Simulation summary

With PBEsol, we obtain for Si: silicon with 1 C, 1 O and 2 Si added, structure ed0d9a an energy from the start of 0.84 eV.